Computed values

We ran harmonic transition-state theory on r2SCAN+rVV10//rev-vdW-DF2 on the reaction Al(iPr-amd)* → Al* + iPr-amd* on Al-terminated NiAl(100) (iPr-amd: N,N'-diisopropylacetamidinate) (remark: the same calculation in rev-vdW-DF2 missed its lab check on barriers) and found that its log10 k_f(200 °C) in s⁻¹ is 5.4, its log10 k_f(300 °C) in s⁻¹ is 6.9, its log10 k_f(400 °C) in s⁻¹ is 7.9 and its log10 of the reverse reaction rate per site in s⁻¹ at unit coverages and 300 °C is 0.0. We ran harmonic transition-state theory on optB88-vdW//rev-vdW-DF2 on CCHCHCO(a) → CCHCHC(a) + O(a) on the Pt(111) facet (remark: the same calculation in rev-vdW-DF2 missed its lab check on barriers) and found that its log10 k_f(200 °C) in s⁻¹ is -14.0, its log10 k_f(300 °C) in s⁻¹ is -9.4, its log10 k_f(400 °C) in s⁻¹ is -6.2 and its log10 of the reverse reaction rate per site in s⁻¹ at unit coverages and 300 °C is 0.5. We ran harmonic transition-state theory on r2SCAN+rVV10//rev-vdW-DF2 on the reaction Ir(CH2CHCH2)(CO)3* → Ir(CO)3* + CH2CHCH2* on Ir(111) precovered with 5.6 NH per nm² (1.61 nm² cell) (remark: the same calculation in rev-vdW-DF2 missed its lab check on clean surfaces' barriers; a bond is so stretched that an adsorbate may be little more than its pieces; a ligand is bound by another atom than usual; the layer rearranges into a higher form than its reference, and a lower one may exist; an adsorbed state may be short-lived; the layer has a lower arrangement that the search missed; the barrier may be far too high, as the path may not begin at the reactant's lowest pose; the search may have missed a lower arrangement of the layer; the barrier may be far too high, as the top wasn't joined to the reactant; no saddle, as the path falls straight to the products; may be too fast, as any rise to the separated fragments isn't counted) and found that its log10 k_f(200 °C) in s⁻¹ is 2.6, its log10 k_f(300 °C) in s⁻¹ is 4.4 and its log10 k_f(400 °C) in s⁻¹ is 5.6. When the reaction MoO2Br2* → MoO2Br* + Br* on Mo(321) precovered with 5.4 Al per nm² (1.11 nm² cell) is calculated with harmonic transition-state theory on optB88-vdW//rev-vdW-DF2 (remark: the same calculation in rev-vdW-DF2 missed its lab check on clean surfaces' barriers; it may split as it lands; may be too fast, as any rise to the separated fragments isn't counted), the log10 k_f(200 °C) in s⁻¹ is 8.4, the log10 k_f(300 °C) in s⁻¹ is 9.2 and the log10 k_f(400 °C) in s⁻¹ is 9.7. We ran harmonic transition-state theory on r2SCAN+rVV10//rev-vdW-DF2 on the reaction cyclo[CH2CH2CH2CH2CH2CH]* → cyclo[CH2CH2CH2CH2CHCH]* + H* on Si/Ti-terminated Ti5Si3(0001) (remark: the same calculation in rev-vdW-DF2 missed its lab check on barriers; run without spin, with rev-vdW-DF2's change with spin added; the program warned about an electronic state) and found that its log10 k_f(200 °C) in s⁻¹ is 3.3, its log10 k_f(300 °C) in s⁻¹ is 5.0, its log10 k_f(400 °C) in s⁻¹ is 6.3 and its log10 of the reverse reaction rate per site in s⁻¹ at unit coverages and 300 °C is -2.0. We ran harmonic transition-state theory on RPBE//rev-vdW-DF2 on the reaction Si2H6* → 2 SiH3* on Si-terminated CoSi2(111) precovered with 2.7 (Cp) per nm² (1.49 nm² cell) (remark: the barrier may be far too high, as the path may not begin at the reactant's lowest pose; the layer rearranges into a higher form than its reference, and a lower one may exist; the search may have missed a lower arrangement of the layer; the reactant is unbound in this method, so this means little) and found that its log10 k_f(200 °C) in s⁻¹ is -7.2, its log10 k_f(300 °C) in s⁻¹ is -4.0 and its log10 k_f(400 °C) in s⁻¹ is -1.8. When the reaction Al(CH3CH(CH2)CH3)3* → Al(CH3CH(CH2)CH3)2* + CH3CH(CH2)CH3* on Al-terminated θ-CuAl2(001) precovered with 1.6 hfac per nm² (1.83 nm² cell, hfac: hexafluoroacetylacetonate) is calculated with harmonic transition-state theory on rev-vdW-DF2 (remark: this method missed its lab check on clean surfaces' barriers; the surface itself rearranges; it may split as it lands; the barrier may be far too high, as the top wasn't joined to the reactant; no saddle, as the path falls straight to the products; may be too fast, as any rise to the separated fragments isn't counted), the log10 k_f(200 °C) in s⁻¹ is 5.9, the log10 k_f(300 °C) in s⁻¹ is 6.6 and the log10 k_f(400 °C) in s⁻¹ is 7.1. We ran harmonic transition-state theory on optB88-vdW//rev-vdW-DF2 on the reaction AlH(CH3)2* → Al(CH3)2* + H* on Al-terminated Al3Ta(110) precovered with 7.2 Br per nm² (1.4 nm² cell) (remark: the same calculation in rev-vdW-DF2 missed its lab check on clean surfaces' barriers; the surface itself rearranges; the layer rearranges into a lower form than its reference; the layer has a lower arrangement that the search missed; the barrier may be too high, as the path starts above the reactants' lowest state; the saddle has no imaginary mode on a rigid slab; counts from the reactant's rearranged layer; the top may be too high, as its layer is in a higher form than the reactant's; may include a further rebuilding of the surface) and found that its log10 k_f(200 °C) in s⁻¹ is -1.2, its log10 k_f(300 °C) in s⁻¹ is 1.0 and its log10 k_f(400 °C) in s⁻¹ is 2.6. We ran harmonic transition-state theory on rev-vdW-DF2 on N(CH3)2* → CH3NCH2* + H* on the Al-terminated Ni2Al3(10-11) surface (remark: this method missed its lab check on barriers; the barrier may be too low, as DFT didn't follow the whole path) and found that its log10 k_f(200 °C) in s⁻¹ is 3.3, its log10 k_f(300 °C) in s⁻¹ is 5.1, its log10 k_f(400 °C) in s⁻¹ is 6.4 and its log10 of the reverse reaction rate per site in s⁻¹ at unit coverages and 300 °C is 2.4. We ran harmonic transition-state theory on RPBE//rev-vdW-DF2 on the reaction Ru(cyclo[CCHCHCHCH])(Cp)* → Ru(Cp)* + cyclo[CCHCHCHCH]* on Ru(10-11) (remark: an adsorbate's ring lies on the surface, and has nearly left its metal) and found that its log10 k_f(200 °C) in s⁻¹ is 6.2, its log10 k_f(300 °C) in s⁻¹ is 7.4 and its log10 k_f(400 °C) in s⁻¹ is 8.2. When the reaction Ru(C6H6)(chd)* → Ru(chd)* + C6H6* on Al-terminated RuAl(100) precovered with 6.2 CH3 per nm² (1.61 nm² cell, chd: 1,3-cyclohexadiene) is calculated with harmonic transition-state theory on r2SCAN+rVV10//rev-vdW-DF2 (remark: the same calculation in rev-vdW-DF2 missed its lab check on clean surfaces' barriers; may be too fast, as any rise to the separated fragments isn't counted), the log10 k_f(200 °C) in s⁻¹ is -5.2, the log10 k_f(300 °C) in s⁻¹ is -2.2, the log10 k_f(400 °C) in s⁻¹ is -0.1 and the log10 of the unblocked reaction probability per gas-surface encounter at 300 °C (no blocking by the layer) is -12.6. When the reaction Rh(CH2CHCHCH2)(Cp)* → Rh(cyclo[CCHCHCHCH])(CH2CHCHCH2)* + H* on Rh(211) precovered with 7.9 NH per nm² (1.78 nm² cell) is calculated with harmonic transition-state theory on optB88-vdW//rev-vdW-DF2 (remark: the same calculation in rev-vdW-DF2 missed its lab check on clean surfaces' barriers; may be too fast, as any rise to the separated fragments isn't counted), the log10 k_f(200 °C) in s⁻¹ is 3.7, the log10 k_f(300 °C) in s⁻¹ is 5.0, the log10 k_f(400 °C) in s⁻¹ is 6.0 and the log10 of the unblocked reaction probability per gas-surface encounter at 300 °C (no blocking by the layer) is -2.9.